GGA-PBEsol gives Ag1 Ga2 Pd1 Ti2 [P-6m2] (external pressure of 12 GPa) a DOS near EF (about ±0.2 eV) of 0.669 states/eV per atom.

vdW-DF-cx predicts that As2 Hf1 Sn2 Zr1 [P4mm] has an enthalpy of formation of -0.56 eV atom⁻¹.

r2SCAN+SOC predicts that C1 Hf2 Mg1 [R-3m] has an enthalpy of formation of -0.58 eV atom⁻¹.

HSE predicts that As2 Li2 Na1 Y1 [P-3m1] has an enthalpy of formation of -1.07 eV atom⁻¹.

GGA-PBEsol gives Al2 S1 Se1 Te1 [Cc] (remark: without LO-TO splitting) a highest Γ-point phonon frequency of 459 1/cm.

r2SCAN0 gives Ge2SeTe [R-3m] a calculated minimum direct energy gap of 0.946 eV.

PET-OMat-S (machine-learned potential) gives As2 Ga5 N2 P1 [Cm] a bulk modulus of 88 GPa.

GGA-PBEsol predicts that In2 Li2 S1 Se4 Zn1 [Cm] has a lowest zone-center optical phonon frequency (negative if imaginary) of 35.50 1/cm.

HISS gives Nb5 Ru1 [Cmmm] a calculated band gap of 0.00 eV.

r²SCAN gives Cu1 Sr1 [R-3m] (under uniaxial strain of -2% in the [0001] direction) a lattice parameter a of 4.301 Å, a lattice parameter c of 23.00 Å, a density ρ of 4.088 g/cm3, a mean NN distance of 2.829 Å, a shortest Sr–neighbor distance in the first coordination shell of 3.175 Å and a longest center-to-vertex distance in the Sr coordination polyhedron of 3.183 Å.

GGA-PBEsol gives Pd1 Ti3 [I4/mmm] an average band velocity magnitude at EF of 1.852 10⁵ m/s, a free-carrier plasma energy averaged over all directions of 3.901 eV, a ħω_p,ab of 4.409 eV, a bare c-axis plasma frequency ωp,c of 2.600 eV, a (ρλ)_avg over directions of 10.54 10⁻¹⁶ Ω m² and an in-plane ρ0 × λ (⊥ c) of 8.840 10⁻¹⁶ Ω m².

LDA predicts that C1 Ge3 [P-3m1] has an elastic constant C33 of 258.9 GPa, an elastic constant C44 of 60.88 GPa, a Poisson's ratio (Hill) of 0.256, a theoretical Vickers hardness (Hv, empirical model) of 9.033 GPa, a speed of sound (longitudinal, polycrystalline) of 5.578 km s⁻¹ and a vt (polycrystal) of 3.194 km s⁻¹.

HSE gives B2 Ga3 N1 Sb4 [R3m] a calculated band gap of 0.00 eV.

r²SCAN gives O6 Ta1 V1 W1 [P42nm] (remark: not the ground state; doubtful) a largest local magnetic moment (spin contribution) of 1.972 Bohr magnetons.

LDA gives I1 P1 Zn1 [Cmcm] an enthalpy of formation of -0.51 eV atom⁻¹.

SG4 predicts that NaTlSe2S [Cm] has a bulk modulus of 21 GPa.